Calculated properties

We ran r2SCAN+rVV10 on the etch reaction 1/2 Al2O3(s) + 3 HCl(g) + PMe3(g) → AlCl3(PMe3)(g) + 1.5 H2O(g) of Al2O3 (bulk) [R-3c] and found that its energy change of the overall reaction per etched atom is -0.14 eV. We ran ωB97M-V//r2SCAN+rVV10 on the reaction Ga* + 3 F* + HCl(g) → Ga vacancy + GaF2Cl(g) + HF(g) at a top Ga atom (originally bonded to 6 F) on GaF3(01-12) at its sixfold site (2.01 nm² cell) (remark: r2SCAN+rVV10 missed its lab check on which materials etch) and found that its energy change of the overall reaction per etched atom is 3.96 eV. When the reaction Hf* + 4 F* + 2 HCOOH(g) → Hf vacancy + HfF2(HCOO)2(g) + 2 HF(g) at a top Hf atom (originally bonded to 5 F and 1 O) on amorphous HfO2 with 6.7 F per nm² (1.19 nm² cell) is calculated with r2SCAN+rVV10 (remark: this method missed its lab check on which materials etch; one patch of a glass that a learned potential made; the surface is metastable, as it has a lower form), the energy change of the overall reaction per etched atom is 4.60 eV. We ran r2SCAN+rVV10 on the reaction Zr* + 4 F* + 4 HCl(g) → Zr vacancy + ZrCl4(g) + 4 HF(g) at a top Zr atom (originally bonded to already come out onto the surface, 6.4 Å from its site, and has 6 F) on F-terminated m-ZrO2(-111) (18.0 F nm⁻²) (1.33 nm² supercell with the surface rebuilt) (remark: this method missed its lab check on which materials etch; the surface has many rebuilt forms, and lower ones may exist; the surface is metastable, as it has a lower form) and found that its energy change of the overall reaction per etched atom is 3.32 eV. We ran r2SCAN+rVV10 on the reaction Al* + 3 F* + PMe3(g) → Al vacancy + AlF3(PMe3)(g) at a top Al atom (originally bonded to 5 F) on α-AlF3(01-12) at its fivefold site (1.92 nm² cell) (remark: not checked against measurements) and found that its energy change of the overall reaction per etched atom is 4.02 eV. When the reaction Hf* + 4 F* + 3 Sn(acac)2(g) → HfF(acac)3(g) + 3 SnF(acac)(g) at the added Hf atom (originally bonded to 6 F) on HfF4(100) with one added HfF4 unit (1.52 nm² cell) is calculated with ωB97M-V//r2SCAN+rVV10 (remark: r2SCAN+rVV10 missed its lab check on which materials etch), the energy change of the overall reaction per etched atom is 1.16 eV. We ran rev-vdW-DF2//r2SCAN+rVV10 on the reaction In* + 3 F* + Hacac(g) → In vacancy + InF2(acac)(g) + HF(g) at a top In atom (originally bonded to 3 O and 3 F) on fluorine-terminated bixbyite-type In2O3(111) with a F surface density of 3.4 nm⁻² (lateral cell area of 1.78 nm²) (remark: r2SCAN+rVV10 missed its lab check on which materials etch) and found that its energy change of the overall reaction per etched atom is 4.75 eV. We ran ωB97M-V//r2SCAN+rVV10 on the etch reaction MnCl2(s) + 2 pyridine(g) → MnCl2(py)2(g) (py = pyridine) of bulk MnCl2 [R-3m] (remark: only r2SCAN+rVV10 has a lab check's verdict) and found that its energy change of the overall reaction per etched atom is 0.07 eV. We ran rev-vdW-DF2//r2SCAN+rVV10 on the reaction Ga* + 3 F* + 3 H2(g) → Ga vacancy + GaH3(g) + 3 HF(g) at a top Ga atom (originally bonded to 3 F and 2 O) on fluorinated beta-Ga2O3(010), 11.6 F/nm² (lateral cell area of 1.37 nm²) (remark: r2SCAN+rVV10 missed its lab check on which materials etch; the surface is metastable, as it has a lower form) and found that its energy change of the overall reaction per etched atom is 5.83 eV. We ran ωB97M-V//r2SCAN+rVV10 on the reaction Ti* + 4 F* + 3 Hhfac(g) → Ti vacancy + TiF(hfac)3(g) + 3 HF(g) at a top Ti atom (originally bonded to 4 O and 2 F) on fluorinated anatase TiO2(101), with 10.3 F per nm² (1.16 nm² cell) (remark: r2SCAN+rVV10 missed its lab check on which materials etch; the last uptake includes an O atom's return to its site) and found that its energy change of the overall reaction per etched atom is 4.01 eV. We ran HSE06-D3(BJ)//r2SCAN+rVV10 on the reaction La* + 3 F* + DME(g) → La vacancy + LaF3(DME)(g) (DME = 1,2-dimethoxyethane) at a top La atom (originally bonded to 9 F) on (0001) surface of LaF3 (lateral cell area of 1.33 nm²) (remark: not checked against measurements) and found that its energy change of the overall reaction per etched atom is 4.45 eV. When the reaction In* + 3 F* + 3 Hacac(g) → In vacancy + In(acac)3(g) + 3 HF(g) at a top In atom (originally bonded to 6 F) on (01-12) surface of InF3 (lateral cell area of 1.17 nm²) is calculated with HSE06-D3(BJ)//r2SCAN+rVV10 (remark: r2SCAN+rVV10 missed its lab check on which materials etch), the energy change of the overall reaction per etched atom is 3.26 eV. When the etch reaction MgO(s) + 2 HCOOH(g) → Mg(HCOO)2(g) + H2O(g) of MgO (bulk) [Fm-3m] is calculated with RPBE//r2SCAN+rVV10 (remark: only r2SCAN+rVV10 has a lab check's verdict), the energy change of the overall reaction per etched atom is 0.31 eV. We ran rev-vdW-DF2//r2SCAN+rVV10 on the etch reaction Ru(s) + 3 Hacac(g) → Ru(acac)3(g) + 1.5 H2(g) of solid Ru [P63/mmc] (remark: only r2SCAN+rVV10 has a lab check's verdict) and found that its energy change of the overall reaction per etched atom is 1.16 eV. When the etch reaction MgF2(s) + HCOOH(g) → MgF(HCOO)(g) + HF(g) of MgF2 (bulk) [P42/mnm] is calculated with ωB97M-V//r2SCAN+rVV10 (remark: only r2SCAN+rVV10 has a lab check's verdict), the energy change of the overall reaction per etched atom is 3.75 eV. When the etch reaction ZnF2(s) + 2 HI(g) → ZnI2(g) + 2 HF(g) of ZnF2 (bulk) [P42/mnm] is calculated with HSE06-D3(BJ)//r2SCAN+rVV10 (remark: only r2SCAN+rVV10 has a lab check's verdict), the energy change of the overall reaction per etched atom is 0.53 eV. When the reaction Cu* + I* + pyridine(g) → Cu vacancy + CuI(py)(g) (py = pyridine) at a top Cu atom (originally bonded to 3 I) on (110) surface of CuI (lateral cell area of 1.52 nm²) is calculated with RPBE//r2SCAN+rVV10 (remark: not checked against measurements; includes a rearrangement of the surface; the vacancy's form may be peculiar to r2SCAN+rVV10), the energy change of the overall reaction per etched atom is 0.15 eV. When the reaction Ni* + 2 Cl* + SMe2(g) → Ni vacancy + NiCl2(SMe2)(g) at a top Ni atom (originally bonded to 5 Cl) on NiCl2(10-14) (1.44 nm² cell) is calculated with RPBE//r2SCAN+rVV10 (remark: not checked against measurements), the energy change of the overall reaction per etched atom is 0.64 eV. When the reaction Al* + 3 F* + 2 CO(g) → Al vacancy + AlF3(CO)2(g) at a top Al atom (originally bonded to 4 F and 2 O) on glassy AlOF (1.39 nm² supercell with the surface rebuilt) is calculated with ωB97M-V//r2SCAN+rVV10 (remark: not checked against measurements; one site of one small amorphous model), the energy change of the overall reaction per etched atom is 4.43 eV. When the reaction Ni* + 2 PF3(g) → Ni(PF3)2(g) at the added Ni atom (originally bonded to 3 Ni) on Ni(111) with an adatom (1.30 nm² cell) is calculated with r2SCAN+rVV10 (remark: not checked against measurements), the energy change of the overall reaction per etched atom is -0.21 eV. We ran RPBE//r2SCAN+rVV10 on the reaction Sn* + 4 F* + HCl(g) → Sn vacancy + SnF3Cl(g) + HF(g) at a top Sn atom (originally bonded to 6 F) on (001) surface of SnF4 (lateral cell area of 1.65 nm²) (remark: r2SCAN+rVV10 missed its lab check on which materials etch) and found that its energy change of the overall reaction per etched atom is 1.08 eV. When the reaction Zr* + 4 F* + Zn(C2H5)2(g) → Zr vacancy + ZrF3(C2H5)(g) + ZnF(C2H5)(g) at a top Zr atom (originally bonded to already come out onto the surface, 6.4 Å from its site, and has 6 F) on F-terminated m-ZrO2(-111) (18.0 F nm⁻²) (1.33 nm² supercell with the surface rebuilt) is calculated with RPBE//r2SCAN+rVV10 (remark: r2SCAN+rVV10 missed its lab check on which materials etch; the surface has many rebuilt forms, and lower ones may exist; the surface is metastable, as it has a lower form), the energy change of the overall reaction per etched atom is 2.04 eV. We ran r2SCAN+rVV10 on the reaction Zn* + 2 Htfac(g) → Zn vacancy holding 2 H + Zn(tfac)2(g) (tfac = trifluoroacetylacetonate) at a top Zn atom (originally bonded to 3 O) on clean (10-10) facet of wurtzite-structure ZnO (lateral cell area of 1.34 nm²) (remark: this method missed its lab check on which materials etch) and found that its energy change of the overall reaction per etched atom is -0.97 eV. We ran ωB97M-V//r2SCAN+rVV10 on the reaction Sn* + 4 F* + Hhfac(g) → Sn vacancy + SnF3(hfac)(g) + HF(g) at a top Sn atom (originally bonded to 5 O and 1 F) on fluorinated rutile SnO2(110), with 9.3 F per nm² (1.29 nm² cell) (remark: r2SCAN+rVV10 missed its lab check on which materials etch; sensitive to the slab's thickness) and found that its energy change of the overall reaction per etched atom is 5.79 eV. When the reaction Mg* + 2 Cl* + 2 NH3(g) → Mg vacancy + MgCl2(NH3)2(g) at a top Mg atom (originally bonded to 5 Cl) on (10-14) surface of MgCl2 (lateral cell area of 1.56 nm²) is calculated with RPBE//r2SCAN+rVV10 (remark: not checked against measurements), the energy change of the overall reaction per etched atom is 0.10 eV. We ran HSE06-D3(BJ)//r2SCAN+rVV10 on the reaction Sc* + 3 F* + 3 HI(g) → Sc vacancy + ScI3(g) + 3 HF(g) at a top Sc atom (originally bonded to 5 F) on fivefold site of ScF3(100) (lateral cell area of 1.62 nm²) (remark: r2SCAN+rVV10 missed its lab check on which materials etch; the vacancy's form may be peculiar to r2SCAN+rVV10) and found that its energy change of the overall reaction per etched atom is 6.18 eV. When the reaction Zr* + 4 F* + 3 SiCl4(g) → Zr vacancy + ZrFCl3(g) + 3 SiFCl3(g) at a top Zr atom (originally bonded to 6 F) on glassy ZrF4 (lateral cell area of 1.39 nm²) is calculated with RPBE//r2SCAN+rVV10 (remark: r2SCAN+rVV10 missed its lab check on which materials etch; one site of one small amorphous model), the energy change of the overall reaction per etched atom is 0.67 eV. We ran rev-vdW-DF2//r2SCAN+rVV10 on the reaction Cu* + Hacac(g) → Cu(acac)(g) + 0.5 H2(g) at the added Cu atom (originally bonded to 3 Cu) on Cu(111) surface with an adatom (lateral cell area of 1.37 nm²) (remark: not checked against measurements) and found that its energy change of the overall reaction per etched atom is 1.41 eV. We ran HSE06-D3(BJ)//r2SCAN+rVV10 on the reaction Li* + F* + Al(CH3)3(g) → Li vacancy + Li(CH3)(g) + AlF(CH3)2(g) at a top Li atom (originally bonded to 5 F) on LiF(100) (1.18 nm² cell) (remark: r2SCAN+rVV10 missed its lab check on which materials etch) and found that its energy change of the overall reaction per etched atom is 4.75 eV. When the reaction Hf* + 4 F* + C2H6(g) → HfF3(C2H5)(g) + HF(g) at the added Hf atom (originally bonded to 6 F) on HfF4(100) slab with one more HfF4 unit (lateral cell area of 1.52 nm²) is calculated with r2SCAN+rVV10 (remark: this method missed its lab check on which materials etch), the energy change of the overall reaction per etched atom is 4.46 eV.